Computed values

| formula | space group | method | result |
|---|---|---|---|
| C12H2F8N2 | #14 | r²SCAN+rVV10 | mean C Bader volume 8.5 Å³; mean H Bader volume 5.1 Å³; mean N Bader volume 12.6 Å³; mean F Bader volume 14.7 Å³ |
| B7MnSc3 | #63 | DFT (r2SCAN) | net spin moment 0.0 μB/atom |
| CuPdS3Sb | #19 | DFT (r2SCAN) | cell volume per atom 20 Å^3/atom |
| La2O9Ti3 | #2 | DFT (r2SCAN) | bulk-to-shear modulus ratio 3.35; speed of sound (longitudinal) 6.02 km/s; vt 2.78 km/s; mean sound speed 3.13 km/s; θ_Debye 394 K; minimum lattice contribution to the thermal conductivity 1.2 W m-1 K-1 |
| CoBe5 | F-43m | DFT (r2SCAN) | cobalt 3d occupation number per atom 7.9; band center ε_3d − EF of occupied Co states -1.29 eV |
| Fr2WBr6 | Fm-3m | r²SCAN+U+rVV10 | ΔE to next VB (same spin) 0.02 eV |
| Rb3Sc2Br9 | P63/mmc | r²SCAN+rVV10 | energy above the convex hull 0.0 meV atom⁻¹; crystal binding energy relative to isolated atoms 3.75 eV atom⁻¹; D_calc 3.88 g cm⁻³ |
| AuScZr2 | #99 | DFT (r2SCAN) | bulk modulus B 96 GPa |